{"formula": "antiferrodistortive O3SrTi", "case": "Mg_Ti–V_O complex, charge +1, spin 1/2, on the O site with 4 Sr and 2 Ti at a mean 2.49 Å, about C1 symmetry, nucleus: Sr with 12 O at 2.63 to 2.93 Å, 2.89 Å from the atom with the most spin", "xc": "HSE06", "remark": "this charge is never the stable one; some of the distortion may be the host's own; the isotropic part lacks core polarization", "isotropic ⁸⁷Sr hyperfine coupling a [MHz]": 3.22, "axial ⁸⁷Sr hyperfine coupling b (A∥ = a + 2b) [MHz]": 0.22}